Zr3RuZn2 in P-3m1 / r2SCAN / L* value: 79 / CIELAB red-green coordinate a*: -1 / colour coordinate b*: 8 / colour coordinate C* (CIELAB): 8
HfF4 in P21/c / r2SCAN / DOS effective mass md* of the conduction band: 2.8 mₑ / effective density of states in the conduction band at 300 K: 1.2e+20 per cm³ / spacing of the two lowest CBs: 0.06 eV / effective mass (holes): 12 mₑ / m*_DOS,h: 27 mₑ / NV (300 K): 3.5e+21 per cm³